## Sc3RhNi2Sn3, (10-10)-oriented film, thickness ≈ 13 Å, indices referred to the ordered cell
optB88-vdW results
density of states N(E) averaged over approximately E_F ± 0.2 eV: 0.636 states/eV per atom

## CsRbSrSn2S4 in Cm
GGA-PBEsol results
ΔE_f: -1.1 eV atom⁻¹

## (0 1 0) Ga2AlAsSe3 surface in Cm, 3.9-Å-thick slab
HSE12 results
calculated bandgap energy: 3.8 eV

## Hf3Ru2Ni in P4/mmm
SevenNet-0 (machine-learned potential) results
remark: without LO-TO splitting
ω_max(Γ): 126 1/cm

## ordered Mo0.5W0.5PdPt in Pmm2
HSE06 results
calculated bandgap energy: 0.0 eV

## Cs3K2AgSb2 in R-3m
SevenNet-l3i5 (machine-learned potential) results
mean atomic volume: 44 Å3/atom

## LaYGeSe in R3m, P_{Ge}, 1 out of 7
vdW-DF3-opt2 results
density of states N(E) averaged over approximately E_F ± 0.4 eV: 0.246 states/eV per atom

## tetragonal CaTiO3
r²SCAN results
remark: doubtful
orientationally averaged effective hole mass (harmonic average): 1.899 mₑ

## Pd2CuSn in P4/mmm, As_{Sn}, 1 out of 8
r2SCAN+SOC results
remark: doubtful: it includes the strain energy of another functional's geometry
substitution energy: 0.9 eV

## Zn6S5Te in C2, neutral V_{S} (site 3 of 3), 36-atom simulation cell, with respect to the elemental phases
optPBE-vdW results
remark: doubtful: it includes the strain energy of another functional's geometry
formation enthalpy: 3.2 eV

## (1 0 0) CuInSn surface in P4/nmm, 4.5-Å-thick slab
N12 results
remark: doubtful
density of states N(E) averaged over approximately E_F ± 0.2 eV: 0.349 states/eV per atom

## Ag2Cu7 in C2/m
r²SCAN results
unit-cell parameter a: 10.77 Å
b-axis length: 2.664 Å
c lattice constant: 8.322 Å